Task: estimate the HISS result for a (1 0 0) slab of Y₄CSn₂ (space group No. 139) (9.5 Å thick film) (remark: doubtful: it includes the strain energy of another functional's geometry).
Answer: γ_surf 1.19 J m⁻²

Task: estimate the HSE06 result for a (0 0 1) slab of MnSe₂O₅ (space group No. 15) (5.1 Å thick film).
Answer: γ_surf 0.16 J m⁻²

Q: What does BLYP give for the (010) surface of Ni7In3 (space group C2/m) (3.8 Å film) (remark: doubtful: it includes the strain energy of another functional's geometry)?
A: The γ_surf is 0.91 J m⁻².

Q: What does HSE06 give for the (100) surface of SrLaGe4 (space group I-4m2) (11.2 Å film) (remark: doubtful: it includes the strain energy of another functional's geometry)?
A: The γ_surf is 0.81 J m⁻².

Q: What does r2SCAN give for a (10-10) slab of ZrAgAl (space group No. 189) (5.9 Å thick film)?
A: The γ_surf is 1.93 J m⁻².

Q: What does r2SCAN give for a (1 1 0) slab of Ta₅WMo₄ (space group No. 123) (4.5 Å thick film)?
A: The γ_surf is 2.99 J m⁻².

Q: What does r2SCAN give for a (11-20) slab of BaSrTe₂ (space group No. 160) (9.4 Å thick film)?
A: The γ_surf is 0.53 J m⁻².

Task: estimate the PBEsol result for a (10-10) slab of Hf₃RhCo₂Al₃ (space group No. 189) (11.9 Å thick film).
Answer: γ_surf 2.37 J m⁻²

Task: estimate the PET-OMat-S (machine-learned potential) result for a (1 0 0) slab of Zr₃Se (space group No. 82) (11.0 Å thick film).
Answer: γ_surf 1.34 J m⁻²

Task: estimate the HISS result for the (110) surface of MgIr2In (space group Fm-3m) (4.5 Å film) (remark: doubtful: it includes the strain energy of another functional's geometry).
Answer: γ_surf 1.88 J m⁻²

Task: estimate the LDA result for a (1 1 0) slab of NbMo₈ (space group No. 139) (6.7 Å thick film) (remark: doubtful: it includes the strain energy of another functional's geometry).
Answer: γ_surf 3.46 J m⁻²

Task: estimate the PBEsol result for a (10-10) slab of Hf₂RuAl₃ (space group No. 194) (9.0 Å thick film).
Answer: γ_surf 1.85 J m⁻²

Q: What does PBEsol+D3 give for a (1 1 0) slab of SnSeTe (space group No. 62) (7.8 Å thick film) (remark: doubtful: it includes the strain energy of another functional's geometry)?
A: The γ_surf is 0.47 J m⁻².

Q: What does PBEsol give for a (10-10) slab of SrNi₃Ge₂ (space group No. 194) (6.9 Å thick film)?
A: The γ_surf is 1.65 J m⁻².

Task: estimate the r2SCAN result for the (001) surface of Ca2ScO3 (space group Immm) (4.9 Å film).
Answer: γ_surf 0.99 J m⁻²

Q: What does LDA give for a (1 0 0) slab of SrCaAg (space group No. 107) (9.5 Å thick film)?
A: The γ_surf is 0.95 J m⁻².

Q: What does PBEsol give for a (0 0 1) slab of YPo (space group No. 225) (6.2 Å thick film)?
A: The γ_surf is 0.18 J m⁻².

Task: estimate the PBEsol result for a (10-10) slab of Ta₂W₉Mo (space group No. 164) (7.8 Å thick film).
Answer: γ_surf 3.80 J m⁻²

Q: What does PET-MAD-S 1.6 (machine-learned potential) give for a (0 1 0) slab of Sr₂PtZn (space group No. 38) (6.7 Å thick film)?
A: The γ_surf is 0.76 J m⁻².

Q: What does HSE06 give for a (1 1 0) slab of Cr₃CAs (space group No. 63) (8.4 Å thick film) (remark: not the ground state; doubtful: it includes the strain energy of another functional's geometry)?
A: The γ_surf is 1.44 J m⁻².

Task: estimate the PBEsol result for a (1 0 0) slab of LuPtAl (space group No. 62) (10.0 Å thick film).
Answer: γ_surf 1.61 J m⁻²

Task: estimate the r2SCAN+SOC result for a (1 0 0) slab of Rb₂PdP₂ (space group No. 63) (6.5 Å thick film) (remark: doubtful: it includes the strain energy of another functional's geometry).
Answer: γ_surf 0.24 J m⁻²

Q: What does PBEsol give for the (100) surface of U2Co2In (space group P4/mbm) (11.0 Å film)?
A: The γ_surf is 1.90 J m⁻².

Task: estimate the PBEsol result for the (100) surface of Rb2SrSnTe4 (space group I-42m) (13.0 Å film).
Answer: γ_surf 0.20 J m⁻²

Task: estimate the r2SCAN result for a (11-20) slab of hexagonal Gd₂O₃ (7.4 Å thick film) (remark: doubtful: it includes the strain energy of another functional's geometry).
Answer: γ_surf 1.44 J m⁻²

Q: What does r2SCAN give for a (0 0 1) slab of marcasite-type RuN₂ (6.7 Å thick film)?
A: The γ_surf is 1.62 J m⁻².

Task: estimate the HSE06 result for a (0 0 1) slab of PtNiZn₃ (space group No. 15) (8.6 Å thick film) (remark: doubtful: it includes the strain energy of another functional's geometry).
Answer: γ_surf 1.27 J m⁻²

Q: What does HSE06 give for the (10-10) surface of LaScPd2Ga2 (space group P-3m1) (7.7 Å film) (remark: doubtful: it includes the strain energy of another functional's geometry)?
A: The γ_surf is 1.34 J m⁻².

Task: estimate the PBEsol result for a (1 0 0) slab of CaPt₂AlGe (space group No. 129) (8.2 Å thick film).
Answer: γ_surf 1.20 J m⁻²

Q: What does vdW-DF2 give for a (11-20) slab of Si₄CGe₃ (space group No. 156) (3.7 Å thick film) (remark: doubtful: it includes the strain energy of another functional's geometry)?
A: The γ_surf is 0.38 J m⁻².

Task: estimate the r2SCAN+rVV10 result for the (0001) surface of MgMn2F6 (space group R-3) (15.2 Å film) (remark: doubtful: the cell's symmetry or starting geometry may have kept it from a lower structure).
Answer: γ_surf 0.45 J m⁻²

Task: estimate the SevenNet-0 (machine-learned potential) result for the (110) surface of LaNb2O6 (space group C2/m) (11.0 Å film).
Answer: γ_surf 0.46 J m⁻²